At the r2SCAN+rVV10 level, Fe-doped antipolar orthorhombic Pbca ZrO2 with 6.25% Fe on the cation sites and 1.56% charge-compensating O vacancies on the O sites (0 GPa, Zr30Fe2O63 quasirandom supercell, single configuration) (remark: not checked against measurements) shows an energy relative to the polar orthorhombic Pca2_1 phase of -5.4 meV per formula unit.
At the harmonic transition-state theory on optB88-vdW//rev-vdW-DF2 level, the splitting of surface-bound Sc(CH3CH(CH2)CH3)Cl2 into ScCl2 and CH3CH(CH2)CH3 adsorbates on the aluminum/scandium-terminated (111) face of Al3Sc (remark: the same calculation in rev-vdW-DF2 missed its lab check on barriers; an earlier saddle may be higher) shows a log10(k_1/s⁻¹), forward step, T = 200 °C of 9.5, a log10(k_1/s⁻¹), forward step, T = 300 °C of 9.9, a log10(k_1/s⁻¹), forward step, T = 400 °C of 10.3 and a 300 °C reverse rate constant per site at unit coverages, log10(k/s⁻¹) of 11.9.
At the r2SCAN+rVV10 level, a surface Ti atom (bonded to 3 O, and to 2 F of the adsorbate; 1.0 Å above the adsorbate-free surface's top heavy atom) beside reacted F2 (split into 2 × F (on Ti)) on (111) face of TiN with a full O adlayer, one-third H-capped, occupying the positions of the missing next N layer (at a coverage of 1.08/nm²) (remark: an idealized termination; other products may be lower) shows a shortest Ti-O bond distance of 1.84 Å, a max. Ti-O bond distance of 2.28 Å, a length of the shortest titanium–fluorine bond to the adsorbate of 1.80 Å and a largest Ti(surface)–F(adsorbate) bond distance of 1.81 Å.
According to r2SCAN+rVV10, the reaction Ru(dmpd)2 → C14H21Ru* + H* (by C-H scission; Ru(dmpd)2 = bis(2,4-dimethylpentadienyl)ruthenium) on W(110) (clean surface) (cell footprint 1.13 nm²) (remark: this method missed its lab check on barriers; crowded by its periodic images) has an E_TS relative to the separated reactants of -4.95 eV.
According to DD-PBE0 on HSE06 geometries, Hf on Si's site in β-Si3N4 [P63/m] (charge -1, spin 1/2, about Cs symmetry) has a total net spin on hafnium atoms of 0.38 electrons, a total net spin on nitrogen atoms of 0.30 electrons and a total net spin on silicon atoms of 0.32 electrons.
According to ωB97M-V//ωB97X-D3(BJ), the dissociation of TaH2F⁻ into TaH2 and F⁻ in the gas phase (remark: not checked against measurements; a ground state's spin is unsure) has an energy of dissociation at 0 K of 4.20 eV.
According to r2SCAN+rVV10, (Y, Nb) co-doped monoclinic ZrO2 (P21/c) with 3.12% Y and 3.12% Nb on the cation sites (0 GPa, Zr30YNbO64 quasirandom supercell, single configuration) (remark: not checked against measurements) has a mean optical dielectric constant of 4.92.
At the ωB97M-V//ωB97X-D3(BJ) level, the gas-phase dissociative electron attachment e⁻ + In(O2CH)3 → In(O2CH)2 + O2CH⁻ (remark: not checked against measurements) shows a thermochemical threshold at 0 K of 0.72 eV.